Computed values

* Ta₃Ti₃WCo₅ (Imm2, #44): mBEEF (remark: doubtful: it includes the strain energy of another functional's geometry) energy of formation -0.32 eV/atom